First-principles data

Q: What does DFT-r2SCAN give for ordered ZnS<sub>0.5</sub>Se<sub>0.5</sub> (No. 156) (+1% (11-20) biaxial strain)?
A: The electron band mass is 0.16 m0.

Q: What does DFT-PBE give for ScCuCs<sub>2</sub>I<sub>6</sub> (No. 225)?
A: The electron band mass is 0.50 m0.

Task: estimate the DFT-PBEsol result for VTaSc<sub>2</sub>O<sub>8</sub> (No. 82).
Answer: electron band mass 3.26 m0

Task: estimate the DFT-PBEsol result for ordered In<sub>0.25</sub>Al<sub>0.75</sub>N (No. 8).
Answer: electron band mass 0.24 m0

Q: What does PBE+U give for Ti<sub>2</sub>ZrPb<sub>3</sub>O<sub>9</sub> (No. 6) (+1.6% (010) biaxial strain)?
A: The electron band mass is 0.35 m0.

Q: What does DFT-PBE give for monoclinic dirubidium molybdate (+3% axial strain in the [100] direction) (remark: doubtful)?
A: The electron band mass is 2.02 m0.

Task: estimate the DFT (LDA) result for PZT 60/40 (No. 160) (-2.4% (0001) biaxial strain).
Answer: electron band mass 1.59 m0

Task: estimate the AM05 result for ScAl4BN6 (P3m1).
Answer: electron band mass 0.76 m0

Q: What does DFT-r2SCAN give for In<sub>3</sub>SrNaP<sub>4</sub> (No. 215)?
A: The electron band mass is 0.08 m0.

Task: estimate the DFT-r2SCAN result for Al<sub>2</sub>GaSb<sub>3</sub> (No. 44) (+2% axial strain in the [010] direction).
Answer: electron band mass 0.17 m0

Task: estimate the DFT-r2SCAN result for Al<sub>3</sub>GaCdZnO<sub>8</sub> (No. 160) (-0.75% (0001) biaxial strain).
Answer: electron band mass 0.33 m0

Q: What does GFN1-xTB (tight binding) give for GeSi<sub>13</sub> (No. 160) (-1% (0001) biaxial strain)?
A: The electron band mass is 0.34 m0.

In the lab, unstrained SiC (phase not stated) shows an electron mass of 0.6 m_e.
Task: estimate the DFT-PBEsol result for 33R-carborundum (+0.8% axial strain in the [0001] direction).
Answer: electron band mass 0.49 m0

Task: estimate the DFT (LDA) result for NbTaLi<sub>2</sub>O<sub>6</sub> (No. 225).
Answer: electron band mass 0.39 m0

Q: What does DFT (LDA) give for PbSnTl<sub>2</sub>I<sub>6</sub> (No. 123)?
A: The electron band mass is 0.09 m0.

Q: What does DFT-PBE give for Al<sub>2</sub>In<sub>2</sub>S<sub>5</sub>O (No. 5) (-2% axial strain in the [100] direction)?
A: The electron band mass is 0.15 m0.

Q: What does DFT (LDA) give for dialuminum trisulfide (No. 169) (pressure: 2 GPa)?
A: The electron band mass is 0.58 m0.

Q: What does DFT-PBEsol give for CdPb<sub>3</sub>SeTe<sub>3</sub> (No. 38) (shear strain of +1.2% between the [010] and [100] directions)?
A: The electron band mass is 0.21 m0.

Task: estimate the DFT-r2SCAN result for TaNa<sub>2</sub>O<sub>3</sub> (No. 12).
Answer: electron band mass 2.15 m0

Task: estimate the DFT-r2SCAN result for SnZrPb<sub>2</sub>O<sub>6</sub> (No. 160).
Answer: electron band mass 0.35 m0

Task: estimate the rVV10 result for ZrHfMg<sub>4</sub>O<sub>8</sub> (No. 12) (keeping the Mg<sub>4</sub>HfTiO<sub>8</sub> lattice).
Answer: electron band mass 1.02 m0

Q: What does DFT-PBEsol give for Zr<sub>3</sub>Ge<sub>2</sub>SiN<sub>8</sub> (No. 6)?
A: The electron band mass is 0.57 m0.

Q: What does DFT-r2SCAN give for indium orthophosphate (No. 62)?
A: The electron band mass is 0.41 m0.

Task: estimate the DFT-r2SCAN result for PbSbAsO6 (P312).
Answer: electron band mass 0.38 m0

Q: What does DFT-r2SCAN give for NbTaSe<sub>5</sub> (No. 25)?
A: The electron band mass is 0.93 m0.

Task: estimate the DFT-PBEsol result for WGaAl<sub>5</sub>O<sub>12</sub> (No. 1) (remark: doubtful).
Answer: electron band mass 3.08 m0

Q: What does DFT-PBEsol give for hexagonal GaInO<sub>3</sub> (No. 194) (+1% (0001) biaxial strain)?
A: The electron band mass is 0.18 m0.

Task: estimate the optB86b-vdW result for Hf<sub>2</sub>N<sub>2</sub>O (No. 139) (remark: doubtful).
Answer: electron band mass 0.33 m0

Q: What does optB88-vdW give for P2TaNbO8 (Pm)?
A: The electron band mass is 1.83 m0.

Q: What does DFT-PBEsol give for Be<sub>2</sub>HgCdS<sub>4</sub> (No. 156)?
A: The electron band mass is 0.19 m0.

Task: estimate the DFT (LDA) result for AlIn<sub>2</sub>Sc<sub>2</sub>N<sub>5</sub> (No. 160).
Answer: electron band mass 0.40 m0

Q: What does DFT (LDA) give for Li6MgCl8 (Fm-3m)?
A: The electron band mass is 0.41 m0.